Calculated properties

- Ta3Mn2Fe [P4/mmm]: r2SCAN meta-GGA net spin moment 0.14 μB/atom
- InScZnTe3 [P2_1/m]: r2SCAN+rVV10 electron density-of-states effective mass 1.1 m₀, electron effective density of states (Nc) at 300 K 2.7e+19 cm^-3, energy separation to the next conduction band 0.00 eV, effective mass (holes) 0.43 m₀, DOS effective mass m*_DOS (holes) 0.87 m₀, effective DOS N_v (T = 300 K) 2e+19 cm^-3
- Pt6Fe2V [Fmmm]: r2SCAN meta-GGA n(V 3d) per atom summed over filled states 3.8, occupied V 3d band center relative to the Fermi level -2.48 eV, n(Fe 3d) per atom summed over filled states 6.5, occupied Fe 3d band center relative to the Fermi level -3.74 eV, n(Pt 5d) per atom summed over filled states 9.0, occupied Pt 5d band center relative to the Fermi level -3.71 eV
- Rh3MgSr4O12 [Im-3m]: r2SCAN meta-GGA nearest-neighbour Rh–O distance 1.91 angstrom, nearest-neighbour Mg–O distance 2.02 angstrom, nearest-neighbour Sr–O distance 2.78 angstrom
- lithium gallate [Pna2_1]: r2SCAN meta-GGA G 50.5 GPa, E-modulus 129 GPa, Poisson's ratio σ 0.27, density 4.21 g/cm³, bulk modulus B 94.7 GPa, universal anisotropy index A^U 0.08 [measured: density 4.19 g/cm³ (orthorhombic, class 2mm)]
- Ta3Te4S2 [C2/m]: r2SCAN+rVV10 calculated band gap including spin-orbit coupling 0.00 eV
- SnGaIn2Se6 [C2/c]: r2SCAN+rVV10 magnitude of the Ga quadrupole coupling constant 16.6 MHz, highest NQR transition frequency for Ga 9.53 MHz, V_zz(Sn) -3.84 ×10²¹ V/m², η_Q(Sn) 0.44
- β-tellurium dioxide [Pbca]: r2SCAN+rVV10 DOS effective mass m*_DOS (holes) 1.2 m₀, effective DOS N_v (T = 300 K) 3.3e+19 cm^-3, energy separation ΔE to the next valence band 0.00 eV
- MgAgAu4 [C2/m]: r2SCAN meta-GGA bare Drude plasma energy 7.66 eV, lowest principal unscreened plasma frequency 7.38 eV, quasi-static Q_LSPR (−ε_1/ε_2) at 633 nm 2.2, total solar absorptance of an opaque surface 21 %, visible light transmittance of a 10 nm film 46 %, hyperbolic bandwidth 0.00 eV
- Pt4PdCoFe2 [P4mm]: r2SCAN meta-GGA relative change in magnetic moment per unit volumetric strain, (dM/M)/(dV/V) 0.35, bulk modulus B 220 GPa
- BaLa [P4/nmm]: r2SCAN meta-GGA average volume per atom 49.9 Å³ per atom
- SnCa4P [P4/mmm]: r2SCAN meta-GGA G 24.0 GPa, E-modulus 59.9 GPa, Poisson's ratio σ 0.25, density 2.78 g/cm³, bulk modulus B 39.5 GPa, universal anisotropy index A^U 0.65
- CoZnRb2Cs4O5 [Cm]: r2SCAN+U formation energy from the elements -1.37 eV atom⁻¹
- Ti3NS3 [P21/m]: r2SCAN meta-GGA average Bader volume per Ti atom 8.9 Å³, average Bader volume per N atom 12.4 Å³, average Bader volume per S atom 22.1 Å³
- TlAgMgCl6 [P-31c]: r2SCAN+rVV10 formation energy from the elements -1.31 eV atom⁻¹
- MgCr4S8 [F-43m]: r2SCAN meta-GGA total solar absorptance of an opaque surface 70 %, visible light transmittance of a 10 nm film 58 %, absorptive part ε_2 of the interband dielectric function averaged from 800 to 2500 nm 9.2
- CoFeHf4P2 [Pm]: r2SCAN meta-GGA G 94.4 GPa, E-modulus 238 GPa, Poisson's ratio σ 0.26, density 11.4 g/cm³, bulk modulus B 164 GPa, universal anisotropy index A^U 0.36
- C13H14BrCuN3O6 [P-1]: r2SCAN+rVV10 n(C 2p) per atom summed over filled states 2.7, occupied C 2p band center relative to the valence band maximum -5.47 eV, n(O 2p) per atom summed over filled states 4.7, occupied O 2p band center relative to the valence band maximum -4.24 eV, n(Br 4p) per atom summed over filled states 5.0, occupied Br 4p band center relative to the valence band maximum -2.68 eV
- C6H10N2O4 [Ibam]: r2SCAN+rVV10 m*_h,b 4.0 m₀, hole mass parallel to the c-axis 5.4 m₀, hole mass along the a-axis 5.6 m₀
- La5Sb4S [Immm], 121Sb Mössbauer spectrum: r2SCAN+rVV10 mean isomer shift δ with respect to InSb 1.07 mm/s
- Sn6Fe6Gd [Cmcm]: r2SCAN meta-GGA relative change in magnetic moment per unit volumetric strain, (dM/M)/(dV/V) 0.50, bulk modulus B 101 GPa
- Sc3HfZr4N8 [R-3m]: r2SCAN meta-GGA electronic density of states at the Fermi level N(E_F) 0.24 per eV per atom
- AgCu4Sr [Cmmm]: r2SCAN meta-GGA n(Cu 3d) per atom summed over filled states 9.8, occupied Cu 3d band center relative to the Fermi level -3.03 eV, n(Ag 4d) per atom summed over filled states 9.9, occupied Ag 4d band center relative to the Fermi level -5.36 eV
- titanium monoxide [P-6m2]: r2SCAN+U nearest-neighbour Ti–O distance 2.15 angstrom
- Sr3VB3O9 [R-3]: r2SCAN+U effective DOS N_v (T = 300 K) 1.8e+21 cm^-3, separation of the two highest valence bands in the VBM spin channel 0.00 eV, splitting between the highest spin-up and highest spin-down valence states 1.56 eV
- CaNbRh [P4/nmm]: r2SCAN+rVV10 intraband plasma frequency 3.37 eV, rms electron group velocity at E_F 4.15 ×10⁵ m/s, ρ_0λ product 19.3 ×10⁻¹⁶ Ω m², lowest Drude plasma frequency 2.36 eV, largest intraband plasma frequency 3.78 eV, product of resistivity and electron mean free path along the most favourable axis 16.6 ×10⁻¹⁶ Ω m²
- ZnTiHf2N [P4/mmm]: r2SCAN meta-GGA Im ε_inter at ħω = 0.5 eV 20, Im ε_inter at ħω = 0.75 eV 32, Im ε_inter at ħω = 1 eV 23, Im ε_inter at ħω = 1.25 eV 20, Im ε_inter at ħω = 1.5 eV 20, Im ε_inter at ħω = 2 eV 19
- Ir5Co [C2/m]: r2SCAN meta-GGA elastic modulus c44 160 GPa, elastic modulus c55 225 GPa, elastic modulus c66 247 GPa, elastic modulus c15 -30.6 GPa, elastic modulus c25 16.3 GPa, elastic modulus c35 13.8 GPa
- Ir4MnY2Si3 [P-4m2]: r2SCAN meta-GGA largest magnetic moment from the spin density integrated over an atomic sphere 3.36 μ_B
- Ba3ScTe2O9 [P-3m1]: r2SCAN meta-GGA Im ε_inter at ħω = 0.5 eV 0.00, Im ε_inter at ħω = 0.75 eV 0.00, Im ε_inter at ħω = 1 eV 0.00, Im ε_inter at ħω = 1.25 eV 0.00, Im ε_inter at ħω = 1.5 eV 0.31, Im ε_inter at ħω = 2 eV 1.2
- Eu2H3I [P-3m1]: r2SCAN meta-GGA magnetic moment at the Eu site 6.67 μ_B
- Na2Sc2ThTe6 [C2/m]: r2SCAN+rVV10 magnitude of the Sc quadrupole coupling constant 2.08 MHz, highest NQR transition frequency for Sc 0.426 MHz, V_zz(Th) 3.57 ×10²¹ V/m², η_Q(Th) 0.71, magnitude of the Th quadrupole coupling constant 268 MHz, highest NQR transition frequency for Th 74.5 MHz